Simulation summary

Compound  Symmetry  System  Method  Remark  Result  lab value
Mn2BiAs  P-6m2  (11-20) surface, 5.7 Å film  DFT-PBEsol  -  surface energy γ 1.10 J m⁻²  -
GeSi7C4  P3m1, No. 156  neutral vacancy on the Si sublattice (site 3 of 7), 36-atom cell  rev-vdW-DF2  -  density of states within about 0.4 eV of the Fermi energy 0.179 states/eV per atom  -
B2 TiCo  Pm-3m, No. 221  -  DFT-PBE  doubtful  net magnetization 0.44 Bohr magnetons per atom  -
6H-SiC  -  neutral vacancy on the C sublattice (site 1 of 3), 48-atom cell  PBE0@PBE  -  calculated maximum gap around the Fermi energy 1.427 eV; calculated HOMO-LUMO gap 1.066 eV  undoped SiC (α (mainly 6H), P63mc): band gap 2.86 eV (298 K)
chalcopyrite MgSiN2  -  (110) surface plane, 6.5 Å film  DFT-PBEsol  -  ionization potential (IP) 5.27 eV  -
NiCoSi2  Pmn2_1, No. 31  (100) surface plane, 4.8 Å film  vdW-DF-C09  doubtful: it includes the strain energy of another functional's geometry  surface energy γ 2.56 J m⁻²  -
w-BN  P63mc  -  PBEsol+D3(BJ)  -  calculated maximum gap around the Fermi energy 5.084 eV; calculated HOMO-LUMO gap 5.084 eV  BN (hexagonal, P63/mmc): band gap 5.9 eV (direct)
GaInP2  P3m1, No. 156  -  DFT-PBEsol  -  atomic volume 22.7 Å3/atom  -
BaIn2SiGe  I4mm  (100) surface, 6.9 Å film  DFT-PBEsol  -  average nearest-neighbour interatomic distance 2.869 Å; slab thickness d between the centres of the outermost atoms 5.113 Å; minimum distance between any two atoms 2.437 Å  -
GeSi3C3Sn  P3m1, No. 156  neutral vacancy on the Si sublattice (next to 4 C), 32-atom cell, from the pure elements  PET-OMat-S (machine-learned potential)  -  defect formation energy 4.36 eV  -
TiHfO4  C2/m, No. 12  (100) surface plane, 6.1 Å film  PBE+U  -  CBM depth below vacuum 3.11 eV  -
dhcp Cu  -  (0001) surface plane, 6.2 Å film  MS2  doubtful  density of states within about 0.2 eV of the Fermi energy 0.348 states/eV per atom  -
WVZrC2  R3m, No. 160  -  SevenNet-l3i5 (machine-learned potential)  without LO-TO splitting  top zone-centre optical mode 516 cm⁻¹  -
nickeline (NiAs)  -  neutral vacancy on the Ni sublattice, 32-atom cell, As-rich  DFT-PBE  doubtful: it includes the strain energy of another functional's geometry  defect formation energy -0.04 eV  -
Bi2O2Se  I4/mmm, No. 139  neutral vacancy on the Bi sublattice, 25-atom cell  DFT (r2SCAN)  -  average outward relaxation of the first-neighbor shell around the defect 0.175 Å; largest displacement magnitude among host-lattice atoms 0.177 Å  -
Li5Mg  P-62m  (10-10) surface, 18.3 Å film  DFT-PBEsol  -  average nearest-neighbour interatomic distance 3.007 Å; slab thickness d between the centres of the outermost atoms 17.12 Å; minimum distance between any two atoms 2.959 Å  -